Calculated properties

MS-PBEl gives a (100) film of MgPt2In (about 8 Å thick ({110} on the underlying tetragonal axes), with Sn for the outermost In) (remark: doubtful) a mean density of states in a window of roughly ±0.2 eV centred on EF of 0.348 states/eV per atom.

r²SCAN predicts that WTiN₂ (P3m1) has a mean density of states in a window of roughly ±0.2 eV centred on EF of 0.608 states/eV per atom.

TASK gives the NiRhLaSi₂ (100) surface (P4/nmm) (8.2 Å film) a mean density of states in a window of roughly ±0.2 eV centred on EF of 0.607 states/eV per atom.

PBEsol predicts that Ni₃V₂ (Cmcm) has a mean density of states in a window of roughly ±0.2 eV centred on EF of 1.097 states/eV per atom, a spin polarization near EF of -5.89 % and a maximum spin magnetic moment on a single atom of 0.442 Bohr magnetons.

HISS gives the ZnAg₂F₅ (001) surface (Cmcm) (5.3 Å film) a mean density of states in a window of roughly ±0.2 eV centred on EF of 0.453 states/eV per atom.

vdW-DF-C09 predicts that the CuAl (010) surface (P2₁/m) (10.0 Å film) has a mean density of states in a window of roughly ±0.2 eV centred on EF of 0.372 states/eV per atom.

OFR2 gives Cu₂V (P6/mmm) a mean density of states in a window of roughly ±0.2 eV centred on EF of 0.388 states/eV per atom and a Fermi velocity averaged over the Fermi surface of 3.776 10⁵ m/s.

r2SCAN+rVV10 predicts that the (110) surface of MoNi2Zn (P4/mmm) (7.4 Å film) has a mean density of states in a window of roughly ±0.2 eV centred on EF of 0.657 states/eV per atom.

PBEsol predicts that CuSc₃Mg₂ (P4/mmm) has a mean density of states in a window of roughly ±0.2 eV centred on EF of 1.009 states/eV per atom.

r²SCAN predicts that the (110) surface of Nb6CP2 (C2/m) (9.5 Å film) has a mean density of states in a window of roughly ±0.2 eV centred on EF of 0.692 states/eV per atom.

r²SCAN gives NiPtO₂ (R3̄m) (remark: not the ground state) a mean density of states in a window of roughly ±0.2 eV centred on EF of 0.394 states/eV per atom, a Fermi velocity averaged over the Fermi surface of 4.603 10⁵ m/s, a spin polarization near EF of 75.20 % and a maximum spin magnetic moment on a single atom of 1.143 Bohr magnetons.

HSE03 gives the ZnNiPd₂Sc₄ (112̄0) surface (R3̄m) (4.6 Å film) a mean density of states in a window of roughly ±0.2 eV centred on EF of 0.816 states/eV per atom.

r2SCAN+SOC predicts that the Hf₂CN (110) surface (P4/nmm) (11.4 Å film) has a mean density of states in a window of roughly ±0.2 eV centred on EF of 0.184 states/eV per atom.

LDA predicts that Sc₃Te₄ (C2/m) has a mean density of states in a window of roughly ±0.2 eV centred on EF of 0.529 states/eV per atom.

r2SCAN+D3(BJ)-ATM predicts that the Ru₂SrSiP (100) surface (I4mm) (8.2 Å film) has a mean density of states in a window of roughly ±0.2 eV centred on EF of 0.532 states/eV per atom.

vdW-DF3-opt1 predicts that the MoVP₂ (101̄0) surface (P3̄m1) (5.4 Å film) has a mean density of states in a window of roughly ±0.2 eV centred on EF of 0.696 states/eV per atom.

HISS gives Pd₄PtMg (Cmmm) a mean density of states in a window of roughly ±0.2 eV centred on EF of 0.620 states/eV per atom.

HISS predicts that the Al₆Co₅Fe (010) surface (Cmmm) (6.0 Å film) has a mean density of states in a window of roughly ±0.2 eV centred on EF of 0.189 states/eV per atom, a spin polarization near EF of 74.41 % and a maximum spin magnetic moment on a single atom of 2.601 Bohr magnetons.

PBEsol+SOC gives the (100) surface of PuOBr (P4/nmm) (8.1 Å film) (remark: doubtful) a mean density of states in a window of roughly ±0.2 eV centred on EF of 1.805 states/eV per atom.

PBEsol gives the NiPdGeSi (010) surface (Pmc2₁) (17.8 Å film) a mean density of states in a window of roughly ±0.2 eV centred on EF of 0.423 states/eV per atom.

r²SCAN predicts that the ZrSc₄Mg (101) surface (P4/mmm) (12.4 Å film) has a mean density of states in a window of roughly ±0.2 eV centred on EF of 1.429 states/eV per atom.

PBEsol predicts that Zn2In3 (P4/mbm) has a mean density of states in a window of roughly ±0.2 eV centred on EF of 0.410 states/eV per atom.

r²SCAN predicts that a (110) thin film of Cu₂PdSc₂ (about 12 Å thick (on the ordered crystal's own axes), with Au for the outermost Cu) has a mean density of states in a window of roughly ±0.2 eV centred on EF of 0.552 states/eV per atom.

HSEsol gives the (101) surface of VSn2 (I4/mcm) (8.3 Å film) a mean density of states in a window of roughly ±0.2 eV centred on EF of 0.444 states/eV per atom.